Crystal & Symmetry & Case & Functional & Remark & Result \\
\hline
CoSnF6 & I4/m, No. 87 & spins ferromagnetic & DFT (r2SCAN) & - & magnetic moment 0.38 μB per atom \\
C14H14N4O6 & P-1, No. 2 & +3% uniaxial strain along [100] & PET-MAD-S 1.6+D3(BJ) (machine-learned potential) & without LO-TO splitting & top zone-centre optical mode 3460 cm⁻¹ \\
Ru3Pt2Ni & P3m1, No. 156 & - & DFT (r2SCAN) & - & enthalpy of formation 0.08 eV atom⁻¹ \\
C6H8N2 & P2_1/c, No. 14 & - & evGW0@r2SCAN & - & computed band gap 5.76 eV \\